First-principles data

Q: What does LDA give for the (11-20) surface of Al2NP (space group P3m1) (6.9 Å film)?
A: The ionization energy is 5.40 eV.

Q: What does LDA give for the (001) surface of rock-salt TiN (space group Fm-3m) (19.1 Å film) (remark: doubtful: it includes the strain energy of another functional's geometry)?
A: The specific surface energy is 1.72 J/m^2.

Q: What does PBEsol give for ordered Y3Sc0.5Ga0.5N4 (space group C2/m, #12)?
A: The calculated largest spacing between adjacent energy levels near the Fermi level is 0.255 eV and the calculated occupied-unoccupied gap is 0.255 eV.

Q: What does PBE give for a Sc_Hf center in a sheet of HfTaTe4 (16.7% Sc doping)?
A: The distance between the outermost atomic planes is 3.639 angstrom, the average distance from the dopant site to its 6 nearest neighbors is 2.885 angstrom and the relative change in area per atom is 0.473 %.

Q: What does HSE06@PBE give for the (010) surface plane of polar orthorhombic ZrO2 (15.2 Å thick film)?
A: The electron affinity (EA) is 3.01 eV.
Experiment gives ZrO2 (phase not stated) an electron affinity of 2.5 eV.

Q: What does WC give for a neutral In-on-As antisite in In2Ga2P3As (space group R3m) (32-atom cell)?
A: The calculated occupied-unoccupied gap is 0.000 eV.

Q: What does PBE+D3(BJ) give for the (10-11) surface plane of SrAl2Si2 (space group P-3m1, #164) (13.0 Å thick film) (remark: doubtful: it includes the strain energy of another functional's geometry)?
A: The specific surface energy is 0.80 J/m^2.

Task: estimate the LDA result for the (001) surface plane of SeS (space group P4/mmm, #123) (16.5 Å thick film).
Answer: mean nearest-neighbour distance 2.594 angstrom, film thickness measured between the outermost atomic centers 13.81 angstrom and shortest interatomic distance 2.406 angstrom